We ran r2SCAN+U shifted to the HSE06 gap on Ba3CoSb2O9 (P-3m1) and found that its computed onset above band gap is 1.09 eV, its onset of direct absorption at 10 per μm is 4.17 eV, its direct absorption at 589 nm is 0.088 per μm and its efficiency of an ideal solar cell 0.5 μm thick by direct absorption is 8.5 %. When RbSnPS4 (P21/m) is calculated with r2SCAN+rVV10 shifted to the HSE06 gap, the computed onset above band gap is 0.07 eV, the onset of direct absorption at 10 per μm is 3.28 eV, the direct absorption at 589 nm is 0.00 per μm and the efficiency of an ideal solar cell 0.5 μm thick by direct absorption is 12.1 %. We ran r2SCAN+rVV10 shifted to the HSE06 gap on C10H9Cl4N3Pt (P21/m) and found that its computed onset above band gap is 0.86 eV, its onset of direct absorption at 10 per μm is 3.43 eV, its direct absorption at 589 nm is 0.00 per μm and its efficiency of an ideal solar cell 0.5 μm thick by direct absorption is 6.0 %. When ScSbTe (Pnma) is calculated with r2SCAN+rVV10 shifted to the HSE06 gap, the computed onset above band gap is 0.50 eV, the onset of direct absorption at 10 per μm is 0.89 eV, the direct absorption at 589 nm is 48 per μm and the efficiency of an ideal solar cell 0.5 μm thick by direct absorption is 3.0 %. When YAgSnS3 (Pnma) is calculated with r2SCAN shifted to the HSE06 gap, the computed onset above band gap is 0.06 eV, the onset of direct absorption at 10 per μm is 2.67 eV, the direct absorption at 589 nm is 3.0 per μm and the efficiency of an ideal solar cell 0.5 μm thick by direct absorption is 22.7 %. We ran r2SCAN shifted to the HSE06 gap on RbAgHfS3 (P21/m) and found that its computed onset above band gap is 0.71 eV, its onset of direct absorption at 10 per μm is 3.30 eV, its direct absorption at 589 nm is 0.35 per μm and its efficiency of an ideal solar cell 0.5 μm thick by direct absorption is 12.0 %. When Ag2AuPS4 (Fmm2) is calculated with r2SCAN shifted to the HSE06 gap, the computed onset above band gap is 0.39 eV, the onset of direct absorption at 10 per μm is 3.14 eV, the direct absorption at 589 nm is 0.00 per μm and the efficiency of an ideal solar cell 0.5 μm thick by direct absorption is 9.9 %. We ran r2SCAN+rVV10 shifted to the HSE06 gap on CaLaAuTe3 (P21/m) and found that its computed onset above band gap is 0.72 eV, its onset of direct absorption at 10 per μm is 2.33 eV, its direct absorption at 589 nm is 5.7 per μm and its efficiency of an ideal solar cell 0.5 μm thick by direct absorption is 18.5 %. When Cs2PdRh2S4 (Fmmm) is calculated with r2SCAN+rVV10 shifted to the HSE06 gap, the computed onset above band gap is 0.02 eV, the onset of direct absorption at 10 per μm is 1.31 eV, the direct absorption at 589 nm is 1.1 per μm and the efficiency of an ideal solar cell 0.5 μm thick by direct absorption is 31.2 %. We ran r2SCAN+U+rVV10 shifted to the HSE06 gap on Rb3MnGe2Br9 (P-3m1) and found that its computed onset above band gap is 0.16 eV, its onset of direct absorption at 10 per μm is 2.97 eV, its direct absorption at 589 nm is 0.00 per μm and its efficiency of an ideal solar cell 0.5 μm thick by direct absorption is 10.4 %. We ran r2SCAN+rVV10 shifted to the HSE06 gap on In2ZrI6 (R-3) and found that its computed onset above band gap is 0.09 eV, its onset of direct absorption at 10 per μm is 2.10 eV and its efficiency of an ideal solar cell 0.5 μm thick by direct absorption is 20.5 %. When LiScOSe (I-4m2) is calculated with r2SCAN shifted to the HSE06 gap, the computed onset above band gap is 1.48 eV, the onset of direct absorption at 10 per μm is 3.82 eV, the direct absorption at 589 nm is 0.00 per μm and the efficiency of an ideal solar cell 0.5 μm thick by direct absorption is 3.2 %. When AcPSe (I4mm) is calculated with r2SCAN+rVV10 shifted to the HSE06 gap, the computed onset above band gap is 0.13 eV, the onset of direct absorption at 10 per μm is 2.43 eV, the direct absorption at 589 nm is 6.3 per μm and the efficiency of an ideal solar cell 0.5 μm thick by direct absorption is 13.1 %. We ran r2SCAN+rVV10 shifted to the HSE06 gap on C20H18N2O2S2 (P-1) and found that its computed onset above band gap is 0.03 eV, its onset of direct absorption at 10 per μm is 1.99 eV and its efficiency of an ideal solar cell 0.5 μm thick by direct absorption is 23.1 %. When PbGdAgS3 (C2/m) is calculated with r2SCAN shifted to the HSE06 gap, the computed onset above band gap is 0.31 eV, the onset of direct absorption at 10 per μm is 2.94 eV, the direct absorption at 589 nm is 0.33 per μm and the efficiency of an ideal solar cell 0.5 μm thick by direct absorption is 15.2 %. When EuFe2Br8 (C2/m) is calculated with r2SCAN+U+rVV10 shifted to the HSE06 gap, the computed onset above band gap is 0.00 eV, the onset of direct absorption at 10 per μm is 1.25 eV and the efficiency of an ideal solar cell 0.5 μm thick by direct absorption is 26.2 %.